Crystal	Symmetry	Method	DOS near E$_F$ (about ±0.2 eV) [states/eV per atom]	Highest spin moment of any atom [Bohr magnetons]	Maximum absolute site-resolved orbital moment m$_{orb}$ [Bohr magnetons]
DyAu2Al2	#129	BLYP+U+SOC	0.553	4.912	1.841